Computed values

Crystal & Symmetry & Functional & Result \\
\hline
lithium palladium thallium germanide Li4Pd2TlGe & P-4m2, #115 & r2SCAN & interband ε2 (3 eV) 4.3; interband ε2 (5 eV) 6.2 \\
TiPt & Cmcm & r2SCAN & field gradient Vzz (Ti) 1.36 ×10²¹ V/m²; field gradient's asymmetry (Ti) 0.39; quadrupole coupling size (Ti) 8.12 MHz; highest NQR line (Ti) 1.71 MHz \\